RPBE + Boltzmann transport with electron-phonon scattering predicts that LaPd (Cmcm) (axes a < c < b) (remark: the same calculation in r2SCAN missed its lab check) has a phonon-limited electrical resistivity along a at 295 K of 21.4 μΩ·cm, a phonon-limited electrical resistivity along b at 295 K of 26.6 μΩ·cm, an electron-phonon resistivity at 295 K along [001] of 15.4 μΩ·cm, a phonon-limited resistivity 3/Tr(σ) at 295 K of 20.1 μΩ·cm and a carrier mean free path of the electrons at 295 K, as the ρλ product over the electron-phonon resistivity of 6.47 nm. PBEsol + Boltzmann transport predicts that B2 RhAl (Pm-3m) (remark: the same calculation in r2SCAN missed its lab check) has a ρph(295 K) of 4.23 μΩ·cm, a ρph(373 K) of 5.57 μΩ·cm and a ρph(673 K) of 10.5 μΩ·cm. PBEsol + Boltzmann transport with electron-phonon scattering gives B2 OsTi (remark: the same calculation in r2SCAN missed its lab check) a ρph(295 K) of 3.86 μΩ·cm and a carrier mean free path of the electrons at 295 K, as the ρλ product over the electron-phonon resistivity of 47.1 nm. r2SCAN + SOC + Boltzmann transport predicts that L10 CdPd (remark: the same calculation in r2SCAN missed its lab check) has a phonon-limited electrical resistivity along a at 295 K of 4.40 μΩ·cm, an electron-phonon resistivity at 295 K along [001] of 2.25 μΩ·cm and a directionally averaged electron-phonon resistivity at 295 K of 3.34 μΩ·cm.